Computed values

Crystal & Symmetry & Functional & Result \\
\hline
calcium nickel nitride & P4/mmm & r2SCAN & ρ$_{el}$-ph (T = 300 K, lowest-resistivity direction) 1.25 uOhm cm; maximum-to-minimum directional resistivity ratio 24.23; temperature coefficient of the phonon-limited resistivity at 300 K in r2SCAN 0.447 % per K \\
Ga$_2$SiO$_5$ & P$\bar{1}$ & PBE0 & mean atomic volume 10.1 Å3/atom \\
Ti$_2$O$_3$F$_2$ & Cmmm & r2SCAN & ion-clamped dielectric constant 4.64; lowest optical phonon frequency 81 cm⁻¹; highest zone-centre phonon wavenumber with the longitudinal-optical (LO) correction 1024 cm⁻¹; maximum principal refractive index n$_{max}$ 2.35; largest principal Born effective charge of Ti 7.32 e \\
Ge5Te4S & R3m & r²SCAN+D4 & mean atomic volume 26.4 Å3/atom \\
Rb$_2$TeI$_2$Cl$_4$ & I4/m & r²SCAN+rVV10 & formation energy per atom -1.32 eV atom⁻¹ \\
SrAl$_2$Te$_4$ & I422 & r2SCAN & magnetic moment 0.00 μ_B/atom \\
ZnIr$_2$S$_4$ & Fd$\bar{3}$m & r²SCAN+rVV10 & formation energy per atom -0.63 eV atom⁻¹ \\
Pb3O2(TeO3) & Cmc21 & r2SCAN & formation energy per atom -1.24 eV atom⁻¹ \\